At the r2SCAN+U level, Sr5Ca3Mn3Ti5O24 in P1 shows a theoretical minimum direct band gap of 1.21 eV.
According to HSE, Sr2Co(PO4)2 in P2_1/c has a theoretical minimum direct band gap of 4.94 eV.
At the HSE level, Fe2OsBr8 in C2/m shows a theoretical minimum direct band gap of 1.49 eV.
According to r²SCAN, Li4P4O8N4H4·4H2O in P-1 has a theoretical minimum direct band gap of 5.25 eV.